First-principles data

formula	space group	method	mean plasma energy ħω_p [eV]
orthorhombic CuSi$_{2}$Y	No. 63	r²SCAN, from the Fermi surface	3.74